DFT results

Calculations on the bond scission of adsorbed CH3CH2I that gives CH3CHI* and H* on molybdenum (110) with harmonic transition-state theory on r2SCAN+rVV10//rev-vdW-DF2 (remark: the same calculation in rev-vdW-DF2 missed its lab check on barriers; the path may rise further; only an estimate, as no saddle converged; a reactant or product has no intact minimum; further bonds break past the saddle) yield a log10 of the forward rate constant in s⁻¹ at 200 °C of 9.5, a log10 of the forward rate constant in s⁻¹ at 300 °C of 9.8, a log10 of the forward rate constant in s⁻¹ at 400 °C of 10.1 and a log₁₀ of the surface reaction probability per collision from the gas phase at 300 °C of 0.0. Calculations on the reaction Ru(EtCp)(dmpd)* + O* → Ru(cyclo[C(CH2CH3)CCHCHCH])(dmpd)* + OH* on Ru(10-15) (dmpd: 2,4-dimethylpentadienyl) with harmonic transition-state theory on rev-vdW-DF2 (remark: this method missed its lab check on barriers; the barrier may be far too high, as the path may not begin at the reactant's lowest pose) yield a log10 of the forward rate constant in site⁻¹ s⁻¹ at 200 °C and unit coverages of -1.1, a log10 of the forward rate constant in site⁻¹ s⁻¹ at 300 °C and unit coverages of 1.3, a log10 of the forward rate constant in site⁻¹ s⁻¹ at 400 °C and unit coverages of 3.0 and a log10 of the site-normalized backward rate constant in s⁻¹ at unit coverages, 300 °C of -9.5.